First-principles data

Q: What does r2SCAN meta-GGA give for AuCTi2V (space group P4/mmm)?
A: The maximum local spin magnetic moment μ_spin within a sphere is 1.10 μB.